Simulation summary

When ZnPbSe2 (No. 156) is calculated with HSE06@PBE, the calculated Eg is 1.07 eV.
When WHfO5 (No. 6) is calculated with DFT-LDA (remark: doubtful: it includes the strain energy of another functional's geometry), the E_form is -2.94 eV/atom.
We ran DFT (PBEsol) on Hg3PbSeTe3 (No. 123) and found that its density ρ is 9.560 g/cm3, its mean distance to the closest neighbouring atom is 2.970 angstrom, its unit-cell edge length a is 6.096 angstrom, its lattice constant c is 5.940 angstrom and its mean Pb-site bond distance (CN = 6) is 3.022 angstrom.
When Hf2TiSiO8 (I-4m2) is calculated with HSE06 hybrid DFT, the calculated minimum direct band gap is 5.681 eV.